First-principles data

DFT-LDA predicts that BaCaF2Cl2 in P4mm (+1.6% uniaxial deformation along [001]) has a strain energy Es of 0.672 meV/atom and a uniaxial stress σ (positive in tension) of 0.816 GPa.